When Ga vacancy in Ga3AlP4 (P-43m) is calculated with r²SCAN with HSE06 band edges, the (+3/+1) charge transition level above the VBM is 0.52 eV, the (+3/+1) charge transition level below the CBM is 1.77 eV, the (+1/-1) charge transition level above the VBM is 0.84 eV, the (+1/-1) charge transition level below the CBM is 1.45 eV, the (-1/-2) charge transition level above the VBM is 1.09 eV and the (-1/-2) charge transition level below the CBM is 1.21 eV.
We ran HSE on a holmium-for-zinc substitution in brannerite-type zinc metavanadate (remark: 4f levels left out) and found that its (+1/0) charge transition level above the VBM is 2.48 eV and its (+1/0) charge transition level below the CBM is 1.51 eV.
We ran DD-RSH-CAM on hydrogen in an interstitial position in copper tungsten oxide Cu2WO4 (No. 2) and found that its (+1/0) charge transition level above the VBM is 1.69 eV, its (+1/0) charge transition level below the CBM is 1.54 eV, its (0/-1) charge transition level above the VBM is 2.98 eV and its (0/-1) charge transition level below the CBM is 0.26 eV.
When a nitrogen-for-oxygen substitution in barium tin oxide Ba4Sn3O10 (No. 139) (Wyckoff 4c, x = 0, y = 0.5, z = 0) is calculated with HSE, the (+1/0) charge transition level above the VBM is 1.20 eV, the (+1/0) charge transition level below the CBM is 1.93 eV, the (0/-1) charge transition level above the VBM is 2.21 eV and the (0/-1) charge transition level below the CBM is 0.91 eV.
When W on Hf's site in HfO2 (Pca21) is calculated with r²SCAN (remark: some electrons of W_Hf(-4) may be the host's own), the (-3/-4) charge transition level above the VBM is 4.59 eV.
When the arsenic vacancy in α-bismuth(III) arsenate is calculated with r²SCAN with HSE06 band edges, the (-1/-5) charge transition level above the VBM is 2.34 eV and the (-1/-5) charge transition level below the CBM is 2.48 eV.
When a nitrogen interstitial in zinc tungsten nitride ZnWN2 (No. 194) is calculated with HSE (remark: further charges may be stable), the (0/-1) charge transition level above the VBM is 0.01 eV and the (0/-1) charge transition level below the CBM is 0.95 eV.
We ran HSE on the zirconium–fluorine complex (Zr_Ga–F_O) in beta-gallia (No. 12) (remark: F_O–Zr_Ga(0) has rearranged away from the named sites; at or just beyond a band edge in HSE06) and found that its (+2/0) charge transition level above the VBM is 4.20 eV and its (+2/0) charge transition level below the CBM is -0.02 eV.
We ran HSE on Co vacancy in CaCo2O4 (Pnma) (site 4c at 0.06 0.25 0.39) and found that its (-1/-2) charge transition level above the VBM is 1.45 eV, its (-1/-2) charge transition level below the CBM is 2.11 eV, its (-2/-3) charge transition level above the VBM is 1.79 eV and its (-2/-3) charge transition level below the CBM is 1.77 eV.
We ran r²SCAN with HSE06 band edges on a scandium antisite on the copper site in copper scandium hafnium sulfide CuScHfS4 (No. 74) (remark: further charges may be stable) and found that its (+2/+1) charge transition level above the VBM is 0.87 eV, its (+2/+1) charge transition level below the CBM is 0.03 eV, its (+1/0) charge transition level above the VBM is 0.89 eV and its (+1/0) charge transition level below the CBM is 0.01 eV.
We ran HSE on a sulfur interstitial in low-temperature Ag7PS6 argyrodite and found that its (+2/+1) charge transition level above the VBM is 0.21 eV, its (+2/+1) charge transition level below the CBM is 1.75 eV, its (+1/0) charge transition level above the VBM is 0.61 eV and its (+1/0) charge transition level below the CBM is 1.36 eV.
When a niobium-for-hafnium substitution in copper hafnium selenide Cu2HfSe3 (No. 12) is calculated with HSE, the (+1/0) charge transition level above the VBM is 0.42 eV and the (+1/0) charge transition level below the CBM is 0.85 eV.
We ran PBE0 on the vacancy–phosphorus complex (V_Si–P_Si) in β-silicon nitride (remark: the host may rearrange around P_Si–v_Si(-1); the host may rearrange around P_Si–v_Si(-2); P_Si–v_Si can rearrange into a lower defect) and found that its (-1/-2) charge transition level above the VBM is 3.14 eV.
When a carbon-for-oxygen substitution in hexagonal perovskite Ta4Ba5O15 (3e site (0.5, 0, 0)) is calculated with HSE (remark: further charges may be stable), the (+4/+2) charge transition level above the VBM is 2.11 eV, the (+4/+2) charge transition level below the CBM is 2.42 eV, the (+2/0) charge transition level above the VBM is 2.27 eV, the (+2/0) charge transition level below the CBM is 2.26 eV, the (0/-2) charge transition level above the VBM is 2.62 eV and the (0/-2) charge transition level below the CBM is 1.90 eV.
When S on N's site next to Zn on Al's site in wurtzite AlN (P63mc) is calculated with PBE0 (remark: at or just beyond a band edge in HSE06), the (0/-1) charge transition level above the VBM is 6.09 eV and the (0/-1) charge transition level below the CBM is 0.23 eV.
We ran DD-RSH-CAM on Al on Mg's site in Rb4Mg3H10 (Cmce) (site 4a at 0 0 0) (remark: further charges may be stable) and found that its (+1/0) charge transition level above the VBM is 5.51 eV, its (+1/0) charge transition level below the CBM is 0.56 eV, its (0/-1) charge transition level above the VBM is 5.55 eV and its (0/-1) charge transition level below the CBM is 0.51 eV.